Computed values

The etch step (*O)Si(OH)3 + HCOOH(g) → *OH + Si(OCHO)(OH)3(g) (HCOOH breaking the last Si-O back bond; once the site has reacted with 2 H2O) on hydroxylated α-cristobalite SiO2(101) (4.9 OH/nm², single silanols) (1.63 nm² cell) was studied in rev-vdW-DF2//r2SCAN+rVV10 (remark: not checked against measurements), where its adsorption energy before reaction (negative if bound) equals -0.84 eV, its reaction energy (from the separated reactants to the separated products) equals 0.81 eV, its reaction energy (from the separated reactants to the separated products, at the best site found) equals 0.70 eV, its reaction energy (from the separated reactants to the adsorbed products, before desorption) equals -0.31 eV and its desorption energy of the gaseous product equals 1.13 eV.
The reaction PH3(g) → PH2* + H* (dissociative adsorption) at the two atoms of one dimer (bare Si and bare Si) on biaxially strained (+3.0%) clean Si(001)-(2×1) (2.51 nm² cell) was studied in rev-vdW-DF2//r2SCAN+rVV10 (remark: not checked against measurements), where its adsorption energy before reaction (negative if bound) equals -1.13 eV and its reaction energy (from the separated reactants to the product) equals -2.21 eV.
The reaction O-H* + MoO2Cl2 → O-MoO2Cl* + HCl (first ligand exchange) on Si0.5Ge0.5(100), with OH on each dimer's Si and H on its Ge, on alternate sides of the row (1.22 nm² cell) was studied in rev-vdW-DF2//r2SCAN+rVV10 (remark: not checked against measurements; one random arrangement of the alloy), where its adsorption energy before reaction (negative if bound) equals -0.75 eV, its reaction energy (from the separated reactants to the separated products) equals -0.45 eV, its reaction energy (from the separated reactants to the adsorbed products, before desorption) equals -0.83 eV and its desorption energy of the gaseous product equals 0.38 eV.
Within RPBE//r2SCAN+rVV10, the reaction O-H* + Sn(NMe2)4 → O-Sn(NMe2)3* + HNMe2 (first ligand exchange) on hydroxylated monoclinic HfO2(-111), with 2.3 terminal OH and 2.3 bridging OH per nm² (1.31 nm² cell) (remark: not checked against measurements) is found to have an adsorption energy before reaction (negative if bound) of 1.16 eV, a reaction energy (from the separated reactants to the separated products) of 0.11 eV, a reaction energy (from the separated reactants to the separated products, at the best site found) of -0.65 eV, a reaction energy (from the separated reactants to the adsorbed products, before desorption) of 0.51 eV and a desorption energy of the gaseous product of -0.41 eV.